DFT results

According to PET-OMat-S (machine-learned potential), Ti$_2$HfSn intermetallic [#63] has a ΔH$_f$ of -0.3 eV per atom.

At the SevenNet-0 (machine-learned potential) level, IrSbP [#14] shows a ΔH$_f$ of -0.5 eV per atom.

At the PET-OMat-S (machine-learned potential) level, Ni$_4$MgIn$_5$Sn$_2$ intermetallic [#111] shows a ΔH$_f$ of -0.2 eV per atom.

At the r²SCAN-L level, CaTiNbIr2 [I-4m2] shows a ΔH$_f$ of -0.7 eV per atom.

At the OFR2 level, RhSn$_2$ intermetallic [#225] shows a ΔH$_f$ of -0.4 eV per atom.

According to MS0, ScRh2PtB [P4/mmm] has a ΔH$_f$ of -0.8 eV per atom.

At the DFT-r2SCAN level, the zirconium niobium aluminum carbide Zr$_3$NbAl$_2$C$_2$ [#156] shows a ΔH$_f$ of -0.7 eV per atom.

At the DFT-PBEsol level, LaNiBi$_2$ intermetallic [#129] shows a ΔH$_f$ of -0.6 eV per atom.